Compound & Space group & System & Method & Remark & Result \\
\hline
Zn₃Rh₂La & P6/mmm & La_Rh⁰ center, 36 atoms/cell & r²SCAN & - & D(E) averaged from about 0.4 eV below to about 0.4 eV above EF 0.516 states/eV per atom \\
Sr4Cr3O10 & I4/mmm & N substituting for O (site 2 of 4), 10% N & r²SCAN & not the ground state; doubtful & D(E) averaged from about 0.4 eV below to about 0.4 eV above EF 0.313 states/eV per atom; degree of spin polarisation around EF 99.88 %; total magnetic moment per cell 5 μB \\
Y4PdS2 & Cmcm & neutral C interstitial, 28-atom cell & vdW-DF3-opt1 & - & D(E) averaged from about 0.4 eV below to about 0.4 eV above EF 0.639 states/eV per atom \\
GaRhHfMg & F4̄3m & Zn_Ga center, substituted fraction x = 1/8 & r2SCAN+SOC & - & D(E) averaged from about 0.4 eV below to about 0.4 eV above EF 0.442 states/eV per atom \\
cubic perovskite BaMoO3 & Pm-3m & Ce substituting for Ba, 12.5% Ce & r²SCAN & - & D(E) averaged from about 0.4 eV below to about 0.4 eV above EF 0.647 states/eV per atom \\
NiHf₄Ge₄ & C2/m & W_Hf center (14-fold site), substituted fraction x = 1/12 & optB88-vdW & - & D(E) averaged from about 0.4 eV below to about 0.4 eV above EF 0.417 states/eV per atom \\
Au₅Ta & Amm2 & v_Au⁰ center (site 2 of 5), 36 atoms/cell & PBEsol & - & D(E) averaged from about 0.4 eV below to about 0.4 eV above EF 0.504 states/eV per atom \\
CaF2-type CoSi₂ & - & In_Co center, substituted fraction x = 1/16 & r²SCAN & - & D(E) averaged from about 0.4 eV below to about 0.4 eV above EF 0.290 states/eV per atom \\
Pt₂ZrS₂Se₄ & P3m1 & As_S center (next to 3 Pt), 12.5% As substitution & rVV10 & - & D(E) averaged from about 0.4 eV below to about 0.4 eV above EF 0.205 states/eV per atom \\
Rh₃Mg₃Ge & R3̄m & Zn_Mg center, substituted fraction x = 1/12 & PBEsol & - & D(E) averaged from about 0.4 eV below to about 0.4 eV above EF 0.226 states/eV per atom \\
In₂Se & P3̄m1 & - & OFR2 & doubtful & D(E) averaged from about 0.4 eV below to about 0.4 eV above EF 0.276 states/eV per atom \\
Au₂Ag₃Pd₅Mg₂ & Cm & - & MS-PBEl & - & D(E) averaged from about 0.4 eV below to about 0.4 eV above EF 0.381 states/eV per atom \\
AlAg₆ & C2/m & Au_Ag center (next to 11 Ag and 1 Al), substituted fraction x = 1/24 & PBEsol & - & D(E) averaged from about 0.4 eV below to about 0.4 eV above EF 0.273 states/eV per atom \\
Pt₃Ge₂Si₂ & P1̄ & Ga_Ge center, substituted fraction x = 1/10 & HSE06 & - & D(E) averaged from about 0.4 eV below to about 0.4 eV above EF 0.247 states/eV per atom \\
Pt₂GdGe₂ & P4/nmm & Pt_Ge⁰ center (5-fold site), 30 atoms/cell & r²SCAN & - & D(E) averaged from about 0.4 eV below to about 0.4 eV above EF 0.460 states/eV per atom; degree of spin polarisation around EF -0.30 %; total magnetic moment per cell 42.84 μB; maximum site-projected spin moment 6.808 μB \\
AlTa₃C₂ & P6₃/mmc & Hf_Ta center (3-fold site), substituted fraction x = 1/24 & PBEsol & - & D(E) averaged from about 0.4 eV below to about 0.4 eV above EF 0.238 states/eV per atom \\
B2 CoAl & Pm-3m & - & HSE06 & - & D(E) averaged from about 0.4 eV below to about 0.4 eV above EF 0.265 states/eV per atom \\
BiIn₂Ni₆Sb & P6̄m2 & Sb_In⁰ center, 30 atoms/cell & r²SCAN & - & D(E) averaged from about 0.4 eV below to about 0.4 eV above EF 0.555 states/eV per atom \\
Zn₂NiRh₄Hf & P4/mmm & In_Zn center (14-fold site), substituted fraction x = 1/8 & PBEsol & - & D(E) averaged from about 0.4 eV below to about 0.4 eV above EF 0.717 states/eV per atom; degree of spin polarisation around EF -29.63 %; total magnetic moment per cell 7.017 μB; maximum site-projected spin moment 0.843 μB \\
SnNb₅ & C2/m & Sb_Sn center, substituted fraction x = 1/4 & vdW-DF2 & - & D(E) averaged from about 0.4 eV below to about 0.4 eV above EF 0.942 states/eV per atom \\
V2WFe & Fm-3m & - & rev-vdW-DF2 & - & D(E) averaged from about 0.4 eV below to about 0.4 eV above EF 0.899 states/eV per atom \\
Nb3Ni & Pm-3n & Fe substituting for Ni, 1 in 8 & rev-vdW-DF2 & - & D(E) averaged from about 0.4 eV below to about 0.4 eV above EF 1.111 states/eV per atom \\
Fe2Co3Pd & P3m1 & Ni substituting for Co (site 3 of 3), 16.7% Ni & MS-B86bl & - & D(E) averaged from about 0.4 eV below to about 0.4 eV above EF 0.860 states/eV per atom; degree of spin polarisation around EF -61.10 %; total magnetic moment per cell 20.91 μB; maximum site-projected spin moment 2.790 μB \\
BiPd₅Mn & P4/mmm & v_Mn⁰ center, 28 atoms/cell & r²SCAN & - & D(E) averaged from about 0.4 eV below to about 0.4 eV above EF 0.556 states/eV per atom; degree of spin polarisation around EF 5.47 %; total magnetic moment per cell 13.85 μB; maximum site-projected spin moment 4.160 μB \\
Nb₂CSe₂ & - & two-dimensional crystal & r2SCAN+SOC & - & D(E) averaged from about 0.4 eV below to about 0.4 eV above EF 0.235 states/eV per atom \\
Ru₂VSi & P4/mmm & - & HSE06 & - & D(E) averaged from about 0.4 eV below to about 0.4 eV above EF 0.303 states/eV per atom; degree of spin polarisation around EF 86.83 %; maximum site-projected spin moment 1.190 μB \\
AuSe₆Br₂ & P1̄ & Auᵢ⁰ center, 27 atoms/cell & HSE06+D3(BJ) & doubtful: the average over energy may be far from the value at the Fermi level itself, and can even change the other way & D(E) averaged from about 0.4 eV below to about 0.4 eV above EF 0.210 states/eV per atom \\
Ba2CuAuO4 & P4/mmm & - & PBEsol & - & D(E) averaged from about 0.4 eV below to about 0.4 eV above EF 0.688 states/eV per atom \\
NbNiGe₂ & P4/nmm & - & r²SCAN & - & D(E) averaged from about 0.4 eV below to about 0.4 eV above EF 0.461 states/eV per atom; degree of spin polarisation around EF -24.08 %; maximum site-projected spin moment 0.428 μB \\
Ca3RhGa3Ge2 & P-62m & - & r²SCAN & - & D(E) averaged from about 0.4 eV below to about 0.4 eV above EF 0.435 states/eV per atom \\
Sc₅PBiAs₃ & Imm2 & - & r²SCAN & - & D(E) averaged from about 0.4 eV below to about 0.4 eV above EF 0.164 states/eV per atom; ΔH_mix relative to Sc₅PBi₄ (Immm) and Sc₅PAs₄ (Immm) 27.87 meV atom⁻¹ \\
TiTa₃Mg₄N₈ & R3̄m & v_Mg⁰ center (site 1 of 2), 32 atoms/cell & r2SCAN+SOC & - & D(E) averaged from about 0.4 eV below to about 0.4 eV above EF 0.239 states/eV per atom \\